Calculated properties

At the DFT (LDA) level, a freestanding sheet of ordered W0.5Mo0.5S2 shows an E_vac − E_CBM of 4.3 eV.
Experimentally, MgO (Fm-3m) has an electron affinity of 1 eV. At the DFT-PBE level, the (001) facet of rock-salt MgO (12.7 Å thick layer) shows an E_vac − E_CBM of 1.6 eV.